Formula	Case	Functional	Remark	Si 2p core-level shift relative to the mean binding energy inside defect-free 4H-SiC [eV]	Initial-state contribution to the Si 2p core-level shift relative to the mean line position inside defect-free 4H-SiC [eV]	Si 2p final-state shift with respect to the mean line in the interior of pristine 4H-SiC [eV]
nitrided SiO$_2$ on the (0001) and (000-1) faces of 4H-SiC	Si atom (bonded to 3 O at 1.61 to 1.63 Å and 1 Si at 2.36 Å; 1.4 Å from the defect's centre; 3.5 Å into the amorphous SiO2 from the interface at the C face (000-1) of 4H-SiC) at an O vacancy (charge 0; 3.4 Å into the amorphous SiO2 from the interface at the C face (000-1) of 4H-SiC) in a stack	PBEsol ΔSCF on HSE06 geometries	atoms' shifts narrowly missed their lab check; one small model of the interface; the frozen core made Si's shifts 12% too large in test molecules; includes this model's interface dipole	1.63	0.49	1.14